crystal; space group; system; theory; result
Ba3Cu6SiGe2; C2/m; under biaxial strain of +0.75% in the (001) plane; SevenNet-0 (machine-learned potential); "E_strain 0.933 meV atom⁻¹; mean in-plane stress (negative in compression) 0.886 GPa"
MgRu2CoC; P4/mmm; -; DFT-PBEsol; average volume per atom 12 Å^3/atom